Ru(0001) (clean surface), surface Ru atom (bonded to 9 Ru, and to 2 C and Ru of the adsorbate; 0.2 Å above the adsorbate-free surface's top heavy atom) beside reacted tricarbonyl(2,3-dimethylbutadiene)ruthenium (split into C8H10O2Ru (on Ru) and CO (on Ru)), coverage = 0.99/nm2 / r2SCAN ΔSCF on r2SCAN+rVV10 geometries (remark: its lab check passed, but had no case like this; other products may be lower) / ruthenium 3d5/2 electron binding energy below the Fermi level after calibration against a single experimental peak: 279.81 eV / Ru 3d5/2 relative binding energy (substrate line set to zero): -0.18 eV / Ru 3d5/2 initial-state shift vs. the substrate line: -0.18 eV / final-state term of ΔE_B(Ru 3d5/2) relative to the substrate peak: 0.00 eV